DFT results

Task: estimate the r2SCAN result for a free-standing 0.94 nm thick (110) film of Rh [Fm-3m] (7 atomic layers) (remark: not checked against measurements; magnetic here, unlike the bulk, perhaps spuriously).
Answer: per-atom excess energy E_exc vs. bulk (0 K) 0.479 eV atom⁻¹ and energy relative to bulk, normalised to the nominal surface area (T = 0 K) 2.62 J/m²

Q: What does r2SCAN give for a freestanding 1.84-nm-thick (010)-oriented thin film of NiSi [#62] (11 atomic layers) (remark: not checked against measurements)?
A: The per-atom excess energy E_exc vs. bulk (0 K) is 0.164 eV atom⁻¹ and the energy relative to bulk, normalised to the nominal surface area (T = 0 K) is 2.02 J/m².

Task: estimate the r2SCAN result for a free-standing 0.47 nm diameter [111] nanowire of Au [Fm-3m] (7 atoms per repeat) (remark: not checked against measurements).
Answer: per-atom excess energy E_exc vs. bulk (0 K) 1.267 eV atom⁻¹ and energy relative to bulk, normalised to the nominal surface area (T = 0 K) 1.35 J/m²

Task: estimate the r2SCAN result for a free-standing 0.66 nm thick (100) film of CoSi [P213] (12 atomic layers, both faces Co/Si-terminated and cut 1.32 Å above the next Co/Si layer) (remark: not checked against measurements; magnetic here, unlike the bulk, perhaps spuriously).
Answer: per-atom excess energy E_exc vs. bulk (0 K) 0.510 eV atom⁻¹ and energy relative to bulk, normalised to the nominal surface area (T = 0 K) 2.55 J/m²

Task: estimate the PBEsol on rescaled r²SCAN geometries result for a freestanding 2.95-nm-thick (110)-oriented thin film of AlRu [#221] (14 atomic layers) (remark: not checked against measurements).
Answer: per-atom excess energy E_exc vs. bulk (0 K) 0.142 eV atom⁻¹ and energy relative to bulk, normalised to the nominal surface area (T = 0 K) 2.54 J/m²

Q: What does RPBE on rescaled r²SCAN geometries give for a freestanding 0.96-nm-diameter nanowire oriented along the [0001] direction of Pd2Si [#189] (18 atoms per repeat, as Pd12Si6) (remark: not checked against measurements)?
A: The per-atom excess energy E_exc vs. bulk (0 K) is 0.523 eV atom⁻¹ and the energy relative to bulk, normalised to the nominal surface area (T = 0 K) is 1.39 J/m².

Task: estimate the r2SCAN result for a freestanding 0.94-nm-diameter nanowire oriented along the [111] direction of Mo [#229] (12 atoms per repeat) (remark: not checked against measurements; magnetic here, unlike the bulk, perhaps spuriously).
Answer: per-atom excess energy E_exc vs. bulk (0 K) 1.371 eV atom⁻¹ and energy relative to bulk, normalised to the nominal surface area (T = 0 K) 3.28 J/m²

Q: What does r2SCAN give for a freestanding 0.8-nm-diameter nanowire oriented along the [110] direction of AlIr [#221] (16 atoms per repeat, as Al8Ir8) (remark: not checked against measurements)?
A: The per-atom excess energy E_exc vs. bulk (0 K) is 1.192 eV atom⁻¹ and the energy relative to bulk, normalised to the nominal surface area (T = 0 K) is 2.86 J/m².

Task: estimate the r2SCAN result for a freestanding 1.15-nm-diameter nanowire oriented along the [110] direction of Cu [#225] (23 atoms per repeat) (remark: not checked against measurements).
Answer: per-atom excess energy E_exc vs. bulk (0 K) 0.437 eV atom⁻¹ and energy relative to bulk, normalised to the nominal surface area (T = 0 K) 1.76 J/m²

Task: estimate the PBEsol on rescaled r²SCAN geometries result for a free-standing 1.13 nm thick (110) film of CuAl2 [I4/mcm] (11 atomic layers, both faces Al-terminated and cut 0.77 Å above the next Cu layer) (remark: not checked against measurements).
Answer: energy ΔE above the bulk crystal at T = 0 K with Cu metal as the reservoir for atoms in excess of stoichiometry 0.180 eV atom⁻¹ and E_excess/A_nominal at 0 K (surplus atoms vs. metallic Cu) 1.13 J/m²

Q: What does r2SCAN give for a free-standing 0.47 nm thick (110) film of Ta [Im-3m] (2 atomic layers) (remark: not checked against measurements)?
A: The per-atom excess energy E_exc vs. bulk (0 K) is 1.245 eV atom⁻¹ and the energy relative to bulk, normalised to the nominal surface area (T = 0 K) is 2.58 J/m².

Task: estimate the RPBE on rescaled r²SCAN geometries result for a free-standing 0.62 nm diameter [2-1-10] nanowire of Ru [P63/mmc] (6 atoms per repeat) (remark: not checked against measurements).
Answer: per-atom excess energy E_exc vs. bulk (0 K) 1.553 eV atom⁻¹ and energy relative to bulk, normalised to the nominal surface area (T = 0 K) 2.78 J/m²